Computed values

Crystal; Symmetry; System; lab value; Functional; Remark; Calculated band gap [eV]
Mg2Zn2Si4P3N5; P1; +2% uniaxial strain along [100], other dimensions held; -; HSE06; -; 2.82
Ag2ThN2; P-3; at 6 gigapascals; -; HSE06+D4; -; 1.41
InGa3TeSe3; P3m1; +2% biaxial strain parallel to (0001); -; LDA; doubtful: the gap is so narrow that the bands may be crossed or inverted; 0.09
CdMn3S4; P-3m1; at 1.5 GPa; -; PBE; doubtful: the gap is so narrow that the bands may be crossed or inverted; 0.05
CaAgCoAs2; I-4m2; -; -; PBEsol; -; 0.00
Al2S3 (aluminum sulfide); Cc; -; Al2S3 (α, P61): band gap = 4.1 eV (300 K); PBE; -; 2.87
CaMgF4; Cmmm; +3.6% axial strain in the [100] direction; -; HSE06@PBE; -; 8.79
Sn7GeO8; Cm; -; -; HSE06; -; 2.06